compound & symmetry & case & theory & remark & result \\
\hline
CoAu2Zn5 & - & (100) film, about 8 Å thick (on the ordered crystal's own axes) & HSE & - & DOS within ~0.2 eV of EF 0.245 states/eV per atom \\
Nb2Ta5 (001) surface & I4/mmm, #139 & 11.5 Å slab & r2SCAN+SOC & - & DOS within ~0.2 eV of EF 1.063 states/eV per atom \\
AlSiY (110) surface & I41md, #109 & 5.7 Å slab & HSEsol & - & DOS within ~0.2 eV of EF 0.399 states/eV per atom \\
Ti2NbZn & I4/mmm & (100) surface, 7.9 Å film & TM & - & DOS within ~0.2 eV of EF 1.339 states/eV per atom \\
NiPdSn4 & P4/mmm, #123 & - & GGA-PBEsol & - & DOS within ~0.2 eV of EF 0.412 states/eV per atom; Hill shear modulus 25.68 GPa; Young's modulus E in the Hill approximation 70.57 GPa; single-crystal elastic constant C11 129.1 GPa; single-crystal elastic constant C12 85.17 GPa; single-crystal elastic constant C13 70.33 GPa \\
IrCo2Ni & P-6m2 & (11-20) surface, 3.9 Å film & HSE & - & DOS within ~0.2 eV of EF 0.291 states/eV per atom; spin polarization around the Fermi energy -13.52 %; largest local magnetic moment (spin contribution) 2.369 μB \\
ThCr2Si2-type Co2NdP2 (101) surface & - & 7.1 Å slab & GGA-PBEsol & - & DOS within ~0.2 eV of EF 1.364 states/eV per atom; spin polarization around the Fermi energy 64.60 %; largest local magnetic moment (spin contribution) 3.234 μB \\
Al2Mg2Zn3 & - & (010) film, ~10 Å thick, indexed on the ordered crystal's axes, outermost Mg replaced by Hg & HISS & - & DOS within ~0.2 eV of EF 0.328 states/eV per atom \\
NiPtTa4 & - & (101) film, thickness ≈ 8 Å & HSE & - & DOS within ~0.2 eV of EF 0.649 states/eV per atom \\
SScZr & P4/nmm, #129 & - & SG4 & - & DOS within ~0.2 eV of EF 0.704 states/eV per atom \\
CaAgGe2 & Pnma & (001) surface, 11.1 Å film & r2SCAN+SOC & - & DOS within ~0.2 eV of EF 0.264 states/eV per atom \\
HfMoNiTi (110) surface & F-43m, #216 & 6.6 Å slab & HSE & - & DOS within ~0.2 eV of EF 0.643 states/eV per atom \\
LaP2Y & R-3m, #166 & - & GGA-PBEsol & - & DOS within ~0.2 eV of EF 0.121 states/eV per atom; Hill shear modulus 52.19 GPa; Young's modulus E in the Hill approximation 129.7 GPa; single-crystal elastic constant C11 148.3 GPa; single-crystal elastic constant C12 43.03 GPa; single-crystal elastic constant C13 59.32 GPa \\
AsLa2Se (110) surface & P4/mmm, #123 & 6.1 Å slab & r²SCAN & - & DOS within ~0.2 eV of EF 0.492 states/eV per atom \\
C3Si2W (100) surface & Imm2, #44 & 7.6 Å slab & EV93 & - & DOS within ~0.2 eV of EF 0.262 states/eV per atom \\
Ag3Pt & - & (010) film, parent-cubic {110} orientation, thickness of about 8 Å, with replacement of the outermost silver by gold & LDA & - & DOS within ~0.2 eV of EF 0.326 states/eV per atom \\
Li2BaMg2Si2 & R-3m & (10-10) surface, 6.5 Å film & GGA-PBEsol & - & DOS within ~0.2 eV of EF 0.390 states/eV per atom \\
Nb2RuTa2 & I4/mmm, #139 & - & HISS & - & DOS within ~0.2 eV of EF 0.443 states/eV per atom \\
Ga3Ge2Mg3Pt (10-10) surface & P-62m, #189 & 11.7 Å slab & r2SCAN+D3(BJ) & - & DOS within ~0.2 eV of EF 0.224 states/eV per atom \\
Ir3Co4 & R-3m & - & r2SCAN+rVV10 & - & DOS within ~0.2 eV of EF 1.005 states/eV per atom; spin polarization around the Fermi energy -43.04 %; largest local magnetic moment (spin contribution) 2.068 μB \\
BCa3Ir2 (110) surface & C2/c, #15 & 12.2 Å slab & MVS & - & DOS within ~0.2 eV of EF 0.383 states/eV per atom \\
TiIr2RhAl4 & R-3m & (11-20) surface, 10.7 Å film & r²SCAN & not the ground state & DOS within ~0.2 eV of EF 0.423 states/eV per atom; spin polarization around the Fermi energy 10.14 %; largest local magnetic moment (spin contribution) 1.087 μB \\
Ba2NiGe & R3m & (11-20) surface, 6.4 Å film & mTASK & - & DOS within ~0.2 eV of EF 0.976 states/eV per atom \\
Hf2S6V & R-3, #148 & - & WC & - & DOS within ~0.2 eV of EF 0.511 states/eV per atom; spin polarization around the Fermi energy 95.93 %; largest local magnetic moment (spin contribution) 1.175 μB \\